Calculated properties

crystal; space group; method; net magnetic moment μ [μ_B/atom]
Y2MnAl4Ge2; I4/mmm; r2SCAN; 0.19